DFT results

Task: estimate the r2SCAN meta-GGA result for Au2Ba3 (space group R-3).
Answer: net magnetization 0.00 μ_B/atom

Task: estimate the HSE06 hybrid DFT result for ZnRb2GeTe4 (space group C2/c).
Answer: net magnetization 0.00 μ_B/atom

Q: What does vdW-DF-cx give for PtS (platinum monosulfide) (space group R-3m)?
A: The net magnetization is 0.00 μ_B/atom.

Q: What does r2SCAN meta-GGA give for Y2N (space group R-3m)?
A: The net magnetization is 0.00 μ_B/atom.